Relaxed structures from a DFT study of O on C's site at the Frank partial of interstitial type in C (Fd-3m)

They can include metastable forms and reference structures, such as a clean host or a free molecule. Learned potentials proposed many of the starting structures, and made any amorphous part.

The defect in the dipole's cell (C623O, charge -1, net moment 1 μB), relaxed in r2SCAN:
624
Lattice="13.1884 -13.3421 0.0001 13.2961 13.3421 0.0001 0 0 10.0687" pbc="T T T"
C 16.671 -8.166 -0.001
C 16.699 -6.644 0.02
C 12.285 -6.462 0.006
C 18.181 -6.28 0.036
C 9.331 -6.065 0.004
C 13.762 -5.964 0.017
C 18.207 -4.734 0.043
C 9.315 -4.501 0.027
C 13.776 -4.422 0.039
C 19.694 -4.398 0.022
C 10.797 -3.913 0.042
C 19.737 -2.883 0.033
C 18.091 0.364 0.037
C 18.281 1.965 0.038
C 15.322 3.931 0.039
C 12.34 4.424 0.044
C 16.799 4.527 0.024
C 12.346 5.965 0.02
C 16.778 6.091 0.002
C 7.926 6.236 0.042
C 13.822 6.471 0.006
C 9.405 6.621 0.026
C 9.429 8.151 0.004
C 15.271 -3.96 0.05
C 15.302 -2.387 0.073
C 10.79 -2.345 0.072
C 7.784 -1.939 0.082
C 16.809 -1.936 0.092
C 12.301 -1.816 0.076
C 16.754 -0.262 0.115
C 12.312 -0.25 0.102
C 13.818 0.258 0.095
C 13.829 1.826 0.076
C 9.323 1.918 0.121
C 10.826 2.387 0.09
C 15.336 2.361 0.066
C 6.37 2.734 0.088
C 10.845 3.951 0.061
C 6.424 4.311 0.066
C 7.901 4.678 0.062
C 9.332 0.304 0.185
C 7.853 -0.168 0.291
C 5.325 -0.902 1.009
C 3.87 -0.723 1.077
C 3.86 0.711 1.098
C 22.148 0.734 1.135
C 20.665 0.927 1.106
C 2.525 1.256 1.149
C 12.982 -12.577 1.169
C 15.844 -10.589 1.208
C 11.577 -10.528 1.203
C 13 -10.01 1.212
C 8.633 -8.686 1.229
C 13.01 -8.496 1.237
C 10.09 -8.062 1.238
C 14.47 -8.02 1.247
C 7.137 -6.294 1.245
C 7.117 -4.741 1.246
C 4.115 -3.132 1.193
C 21.934 -3.112 1.234
C 23.421 -2.749 1.218
C 5.546 -2.387 1.184
C 23.51 -1.244 1.179
O 19.152 -1.049 1.247
C 22.143 -0.699 1.156
C 24.895 1.277 1.17
C 20.534 2.429 1.205
C 4.153 3.108 1.224
C 21.975 3.157 1.207
C 18.997 4.777 1.25
C 18.974 6.328 1.244
C 16.012 8.083 1.233
C 13.086 8.502 1.236
C 17.469 8.714 1.22
C 13.087 10.017 1.211
C 14.509 10.539 1.195
C 14.476 12.073 1.159
C 13.09 12.585 1.17
C 17.392 -8.736 1.257
C 18.912 -6.871 1.302
C 10.075 -6.531 1.259
C 14.49 -6.501 1.27
C 15.97 -6.078 1.283
C 11.546 -5.961 1.27
C 20.415 -4.973 1.293
C 15.996 -4.538 1.302
C 11.544 -4.414 1.294
C 17.473 -4.146 1.313
C 8.569 -4.029 1.289
C 13.039 -3.894 1.304
C 17.528 -2.593 1.33
C 8.538 -2.415 1.329
C 13.052 -2.338 1.328
C 19.038 -2.331 1.312
C 10.042 -1.83 1.342
C 14.568 -1.841 1.337
C 11.572 1.846 1.349
C 16.099 1.846 1.339
C 13.083 2.346 1.331
C 17.597 2.437 1.328
C 13.084 3.902 1.307
C 8.622 4.084 1.332
C 17.552 4.054 1.289
C 14.576 4.428 1.293
C 10.111 4.505 1.314
C 5.697 4.922 1.303
C 14.565 5.975 1.269
C 10.131 6.056 1.29
C 11.613 6.494 1.274
C 16.035 6.553 1.255
C 7.2 6.828 1.302
C 11.626 8.018 1.25
C 8.707 8.72 1.262
C 14.577 -0.268 1.362
C 10.068 -0.235 1.405
C 16.094 0.247 1.377
C 11.569 0.275 1.371
C 7.087 2.088 1.419
C 8.586 2.493 1.37
C 7.121 0.431 1.664
C 5.728 -0.068 2.158
C 4.631 1.044 2.345
C 13.662 -12.066 2.429
C 3.349 -2.727 2.438
C 3.241 -1.242 2.366
C 21.374 -1.02 2.434
C 1.849 -0.753 2.403
C 24.224 -0.746 2.424
C 20.252 0.247 2.388
C 1.845 0.754 2.411
C 24.229 0.765 2.414
C 22.841 1.259 2.395
C 12.412 12.073 2.431
C 13.706 -10.528 2.464
C 15.15 -10.051 2.473
C 10.86 -10.029 2.467
C 15.189 -8.553 2.501
C 10.836 -8.524 2.491
C 16.672 -8.163 2.518
C 12.286 -7.985 2.501
C 7.872 -6.727 2.505
C 16.701 -6.64 2.539
C 12.287 -6.459 2.524
C 9.333 -6.063 2.522
C 13.765 -5.961 2.534
C 9.317 -4.499 2.544
C 6.38 -4.312 2.493
C 6.32 -2.757 2.479
C 21.218 -2.524 2.494
C 4.861 2.514 2.477
C 22.744 2.749 2.454
C 19.803 2.832 2.507
C 19.74 4.364 2.504
C 16.804 4.526 2.542
C 21.192 5.084 2.496
C 12.347 5.965 2.537
C 16.78 6.09 2.518
C 13.823 6.471 2.523
C 9.405 6.622 2.545
C 18.241 6.763 2.502
C 13.816 7.997 2.499
C 9.428 8.151 2.522
C 18.215 8.297 2.487
C 15.265 8.542 2.485
C 10.907 8.552 2.504
C 15.233 10.045 2.458
C 10.937 10.054 2.478
C 12.38 10.535 2.464
C 18.184 -6.274 2.561
C 18.212 -4.722 2.572
C 13.782 -4.417 2.557
C 19.694 -4.376 2.583
C 15.282 -3.954 2.566
C 10.798 -3.912 2.559
C 19.745 -2.838 2.581
C 15.322 -2.379 2.586
C 10.792 -2.344 2.589
C 7.784 -1.939 2.599
C 16.86 -1.923 2.591
C 12.305 -1.815 2.592
C 12.319 -0.25 2.617
C 16.919 -0.307 2.61
C 13.833 0.256 2.61
C 13.837 1.824 2.591
C 9.323 1.918 2.638
C 18.415 2.007 2.627
C 10.827 2.387 2.607
C 15.348 2.357 2.582
C 6.369 2.735 2.606
C 15.327 3.929 2.556
C 10.845 3.951 2.578
C 6.424 4.312 2.584
C 12.341 4.424 2.561
C 7.901 4.679 2.581
C 7.925 6.238 2.563
C 9.332 0.304 2.702
C 7.853 -0.168 2.808
C 18.727 0.372 2.848
C 5.325 -0.902 3.526
C 3.869 -0.723 3.593
C 3.86 0.712 3.615
C 22.257 0.75 3.643
C 20.839 0.992 3.616
C 12.987 -12.576 3.686
C 15.844 -10.588 3.725
C 11.582 -10.526 3.72
C 13.004 -10.007 3.729
C 8.645 -8.677 3.749
C 4.115 -3.132 3.71
C 23.433 -2.751 3.732
C 5.546 -2.387 3.701
C 23.555 -1.249 3.682
C 22.222 -0.694 3.652
C 2.525 1.257 3.666
C 24.904 1.28 3.686
C 20.589 2.459 3.741
C 4.153 3.109 3.742
C 21.997 3.173 3.733
C 16.012 8.083 3.749
C 17.469 8.715 3.737
C 13.088 10.017 3.727
C 14.51 10.539 3.711
C 14.478 12.074 3.675
C 13.094 12.585 3.685
C 17.393 -8.734 3.775
C 13.014 -8.492 3.754
C 10.096 -8.056 3.757
C 14.475 -8.014 3.765
C 18.914 -6.867 3.822
C 10.078 -6.527 3.776
C 14.496 -6.491 3.788
C 7.138 -6.292 3.763
C 15.982 -6.062 3.801
C 11.548 -5.958 3.788
C 20.414 -4.963 3.82
C 7.117 -4.74 3.764
C 16.011 -4.509 3.821
C 11.546 -4.412 3.811
C 17.502 -4.098 3.834
C 8.57 -4.029 3.806
C 13.042 -3.892 3.82
C 21.94 -3.11 3.751
C 8.539 -2.415 3.846
C 13.055 -2.337 3.841
C 14.577 -1.839 3.847
C 16.114 1.845 3.841
C 13.085 2.345 3.845
C 17.602 2.458 3.849
C 13.085 3.901 3.822
C 8.622 4.084 3.849
C 17.55 4.066 3.808
C 14.577 4.428 3.808
C 10.111 4.505 3.831
C 18.998 4.785 3.771
C 5.698 4.924 3.822
C 14.566 5.976 3.785
C 10.131 6.056 3.807
C 18.975 6.332 3.764
C 11.614 6.494 3.791
C 16.035 6.554 3.772
C 7.201 6.833 3.826
C 11.627 8.018 3.767
C 13.086 8.502 3.752
C 8.709 8.723 3.78
C 17.555 -2.491 3.86
C 19.043 -2.101 3.894
C 10.043 -1.83 3.858
C 14.598 -0.269 3.86
C 10.069 -0.236 3.92
C 16.145 0.244 3.869
C 11.571 0.274 3.885
C 11.573 1.846 3.864
C 7.086 2.088 3.936
C 8.586 2.493 3.887
C 19.061 -0.343 4.21
C 7.12 0.431 4.181
C 5.728 -0.068 4.675
C 20.418 0.122 4.749
C 13.664 -12.065 4.948
C 3.241 -1.242 4.884
C 21.478 -1.023 4.907
C 1.849 -0.753 4.921
C 24.242 -0.746 4.943
C 1.846 0.755 4.929
C 24.25 0.766 4.943
C 4.63 1.045 4.862
C 22.873 1.262 4.92
C 13.707 -10.527 4.982
C 10.868 -10.026 4.988
C 15.151 -10.049 4.99
C 10.841 -8.522 5.01
C 15.192 -8.55 5.018
C 16.675 -8.158 5.035
C 12.288 -7.983 5.019
C 7.871 -6.728 5.023
C 12.289 -6.458 5.041
C 9.333 -6.063 5.039
C 6.38 -4.311 5.01
C 6.32 -2.756 4.996
C 3.349 -2.727 4.955
C 21.241 -2.505 5.005
C 4.861 2.514 4.994
C 19.798 2.806 5.019
C 22.759 2.752 4.977
C 19.732 4.355 5.023
C 21.193 5.081 5.014
C 16.778 6.094 5.035
C 13.822 6.472 5.039
C 18.24 6.766 5.02
C 13.816 7.998 5.015
C 9.429 8.153 5.039
C 18.214 8.299 5.005
C 15.265 8.543 5.002
C 10.909 8.552 5.021
C 15.233 10.045 4.975
C 10.942 10.054 4.995
C 12.385 10.534 4.982
C 12.423 12.073 4.95
C 16.705 -6.631 5.056
C 18.188 -6.262 5.076
C 13.766 -5.958 5.051
C 18.216 -4.695 5.087
C 9.317 -4.499 5.061
C 13.781 -4.417 5.073
C 19.689 -4.331 5.09
C 10.798 -3.912 5.075
C 15.279 -3.95 5.084
C 19.741 -2.738 5.103
C 15.308 -2.381 5.107
C 10.792 -2.344 5.105
C 7.783 -1.939 5.116
C 16.813 -1.915 5.129
C 12.305 -1.815 5.106
C 12.32 -0.251 5.128
C 13.837 0.258 5.119
C 13.836 1.824 5.103
C 18.339 1.988 5.125
C 10.826 2.386 5.122
C 15.345 2.355 5.094
C 6.369 2.735 5.123
C 15.325 3.93 5.07
C 10.845 3.951 5.094
C 6.424 4.313 5.101
C 12.34 4.424 5.076
C 16.8 4.533 5.058
C 7.901 4.679 5.099
C 12.347 5.966 5.053
C 7.925 6.24 5.081
C 9.405 6.623 5.062
C 16.815 -0.292 5.19
C 9.332 0.303 5.217
C 9.323 1.917 5.154
C 7.853 -0.169 5.324
C 18.279 0.193 5.327
C 5.324 -0.902 6.044
C 3.869 -0.723 6.111
C 3.86 0.712 6.133
C 22.237 0.741 6.149
C 20.785 0.926 6.081
C 12.99 -12.577 6.209
C 15.844 -10.587 6.243
C 11.585 -10.526 6.24
C 13.005 -10.007 6.248
C 4.115 -3.131 6.227
C 5.546 -2.386 6.218
C 23.568 -1.25 6.204
C 22.24 -0.698 6.168
C 2.524 1.257 6.185
C 24.908 1.279 6.211
C 20.564 2.419 6.239
C 21.99 3.157 6.245
C 13.09 10.017 6.245
C 14.511 10.539 6.23
C 14.479 12.074 6.195
C 13.097 12.585 6.207
C 8.639 -8.686 6.265
C 17.394 -8.733 6.291
C 13.014 -8.492 6.272
C 10.094 -8.061 6.274
C 14.475 -8.014 6.282
C 18.914 -6.862 6.336
C 10.076 -6.53 6.294
C 14.495 -6.492 6.305
C 7.136 -6.293 6.28
C 15.98 -6.062 6.318
C 11.547 -5.96 6.305
C 20.411 -4.943 6.332
C 7.117 -4.74 6.281
C 16.006 -4.51 6.338
C 11.544 -4.414 6.328
C 8.569 -4.029 6.324
C 13.038 -3.894 6.337
C 21.944 -3.108 6.266
C 23.439 -2.751 6.251
C 4.154 3.11 6.258
C 13.082 3.903 6.338
C 17.541 4.067 6.321
C 14.573 4.43 6.323
C 10.111 4.505 6.348
C 18.994 4.781 6.286
C 5.698 4.926 6.337
C 14.564 5.977 6.301
C 10.131 6.056 6.323
C 18.973 6.331 6.28
C 11.614 6.494 6.308
C 16.032 6.557 6.288
C 7.198 6.841 6.336
C 11.628 8.018 6.284
C 16.011 8.085 6.266
C 13.087 8.502 6.27
C 8.71 8.727 6.294
C 17.469 8.716 6.255
C 17.494 -4.097 6.352
C 17.532 -2.498 6.384
C 8.538 -2.415 6.363
C 13.048 -2.339 6.359
C 19.025 -2.095 6.432
C 10.042 -1.83 6.375
C 14.558 -1.842 6.368
C 14.563 -0.267 6.388
C 10.068 -0.236 6.436
C 16.059 0.244 6.412
C 11.567 0.274 6.4
C 11.57 1.846 6.379
C 16.082 1.848 6.365
C 13.079 2.346 6.36
C 8.586 2.493 6.403
C 17.579 2.454 6.36
C 8.622 4.082 6.365
C 7.087 2.087 6.452
C 18.986 -0.419 6.683
C 7.12 0.431 6.698
C 5.728 -0.068 7.192
C 20.366 0.084 7.218
C 3.24 -1.242 7.403
C 21.456 -1.036 7.408
C 1.848 -0.753 7.441
C 1.845 0.754 7.449
C 4.631 1.044 7.379
C 22.846 1.255 7.436
C 13.661 -12.066 7.469
C 13.706 -10.528 7.501
C 10.862 -10.031 7.504
C 15.151 -10.05 7.508
C 15.191 -8.551 7.535
C 10.837 -8.525 7.527
C 12.286 -7.986 7.536
C 7.87 -6.731 7.539
C 6.38 -4.311 7.527
C 6.32 -2.757 7.513
C 3.349 -2.727 7.473
C 21.235 -2.515 7.519
C 24.236 -0.747 7.467
C 24.234 0.763 7.46
C 4.861 2.514 7.511
C 22.747 2.745 7.493
C 19.784 2.79 7.524
C 19.729 4.347 7.532
C 21.188 5.076 7.528
C 18.238 6.765 7.536
C 13.816 7.998 7.534
C 18.214 8.298 7.521
C 15.264 8.543 7.52
C 10.91 8.551 7.539
C 15.233 10.045 7.494
C 10.942 10.053 7.514
C 12.384 10.534 7.501
C 12.419 12.073 7.473
C 16.674 -8.16 7.551
C 16.703 -6.634 7.572
C 12.286 -6.46 7.558
C 18.186 -6.265 7.59
C 9.332 -6.065 7.556
C 13.763 -5.962 7.568
C 18.212 -4.702 7.602
C 9.316 -4.501 7.578
C 13.776 -4.421 7.59
C 19.686 -4.339 7.603
C 15.271 -3.956 7.602
C 10.796 -3.914 7.593
C 19.732 -2.749 7.627
C 15.294 -2.388 7.626
C 10.789 -2.345 7.622
C 7.784 -1.939 7.633
C 12.298 -1.817 7.625
C 12.307 -0.25 7.646
C 13.804 0.257 7.639
C 13.82 1.827 7.621
C 18.324 1.986 7.621
C 10.826 2.387 7.64
C 15.323 2.364 7.611
C 6.37 2.734 7.639
C 15.316 3.935 7.586
C 10.845 3.951 7.611
C 6.424 4.311 7.617
C 12.339 4.424 7.594
C 16.792 4.538 7.571
C 7.901 4.678 7.612
C 12.346 5.966 7.571
C 16.775 6.096 7.55
C 7.925 6.237 7.593
C 13.822 6.472 7.557
C 9.405 6.621 7.577
C 9.43 8.151 7.555
C 16.792 -1.926 7.65
C 16.775 -0.299 7.708
C 9.332 0.304 7.735
C 9.323 1.917 7.671
C 7.854 -0.169 7.841
C 18.25 0.167 7.812
C 5.325 -0.902 8.561
C 3.869 -0.723 8.629
C 20.749 0.922 8.603
C 12.979 -12.578 8.728
C 4.115 -3.132 8.745
C 5.546 -2.387 8.735
C 23.544 -1.25 8.723
C 22.204 -0.705 8.689
C 3.86 0.711 8.65
C 22.2 0.732 8.666
C 2.525 1.256 8.702
C 24.89 1.276 8.73
C 14.509 10.539 8.749
C 14.475 12.074 8.715
C 13.089 12.585 8.728
C 15.844 -10.589 8.76
C 11.577 -10.529 8.758
C 13.001 -10.01 8.765
C 8.634 -8.69 8.78
C 17.392 -8.736 8.807
C 13.011 -8.495 8.789
C 10.09 -8.063 8.79
C 14.472 -8.017 8.799
C 18.913 -6.872 8.85
C 10.074 -6.532 8.81
C 14.492 -6.496 8.822
C 7.135 -6.294 8.796
C 15.976 -6.068 8.834
C 11.545 -5.962 8.822
C 20.414 -4.977 8.837
C 7.116 -4.741 8.798
C 11.542 -4.415 8.845
C 8.569 -4.03 8.841
C 21.941 -3.116 8.784
C 23.432 -2.753 8.768
C 20.55 2.413 8.751
C 4.153 3.108 8.775
C 21.98 3.153 8.759
C 17.535 4.069 8.828
C 14.573 4.43 8.843
C 18.99 4.778 8.797
C 14.564 5.977 8.82
C 10.131 6.056 8.841
C 18.972 6.329 8.794
C 11.614 6.494 8.826
C 16.033 6.555 8.807
C 7.201 6.826 8.844
C 11.627 8.018 8.802
C 16.011 8.083 8.785
C 13.086 8.502 8.788
C 8.709 8.718 8.809
C 17.469 8.715 8.772
C 13.087 10.017 8.764
C 16.001 -4.519 8.854
C 17.487 -4.113 8.867
C 13.034 -3.896 8.855
C 17.526 -2.517 8.898
C 8.538 -2.415 8.881
C 13.044 -2.341 8.878
C 19.013 -2.136 8.947
C 10.041 -1.83 8.893
C 14.55 -1.845 8.887
C 14.539 -0.267 8.898
C 16.009 0.242 8.914
C 11.566 0.275 8.921
C 11.57 1.847 8.899
C 16.061 1.855 8.87
C 13.078 2.347 8.881
C 8.587 2.493 8.921
C 17.557 2.474 8.854
C 13.082 3.903 8.857
C 8.622 4.083 8.882
C 10.111 4.505 8.865
C 5.697 4.922 8.852
C 10.067 -0.235 8.956
C 7.087 2.087 8.97
C 18.942 -0.391 9.195
C 7.121 0.431 9.215
C 5.729 -0.068 9.71
C 20.305 0.081 9.757
C 3.241 -1.242 9.919
C 21.401 -1.04 9.933
C 4.631 1.044 9.896
C 13.66 -12.067 9.984
C 13.705 -10.53 10.017
C 15.149 -10.052 10.025
C 10.855 -10.034 10.02
C 10.833 -8.528 10.043
C 6.38 -4.312 10.044
C 6.32 -2.757 10.03
C 3.349 -2.727 9.99
C 21.218 -2.539 10.034
C 1.849 -0.754 9.957
C 24.21 -0.747 9.988
C 1.844 0.754 9.964
C 24.208 0.761 9.982
C 22.806 1.249 9.962
C 4.861 2.513 10.028
C 22.734 2.741 10.01
C 19.777 2.79 10.033
C 19.723 4.344 10.045
C 21.186 5.075 10.044
C 18.214 8.297 10.038
C 15.264 8.542 10.038
C 15.233 10.045 10.011
C 10.936 10.055 10.032
C 12.378 10.535 10.019
C 12.404 12.074 9.993
C 15.188 -8.555 10.052
C 12.283 -7.988 10.053
C 7.869 -6.731 10.055
C 18.24 6.763 10.053
C 13.816 7.997 10.051
C 10.907 8.552 10.057
